β-phase Si3N4(0001), clean and reconstructed, one impact of a neutral 25 eV Ar atom, normal incidence, impact line 1.78 Å from a N atom 0.8 Å below the top and 0.46 Å from a Si atom 1.9 Å below the top, slab at 0 K, at peak force on the projectile / r2SCAN molecular dynamics (remark: one trajectory, not a mean) / force acting on the projectile 36.3 eV/Å / projectile distance to the closest silicon atom 1.58 Å / depth of the projectile relative to the highest host atom (positive below, negative above) 0.56 Å / E_kin of the projectile 6.58 eV